Simulation summary

PBEsol predicts that N substituting for O in La3SnO (R-3m) (1 in 7) has a density of states within about 0.4 eV of the Fermi level of 0.860 states/eV per atom.

r2SCAN gives a Ti_V center (site 2 of 2) in V4InC2As (P-6m2) (1 in 16) a density of states within about 0.4 eV of the Fermi level of 0.590 states/eV per atom.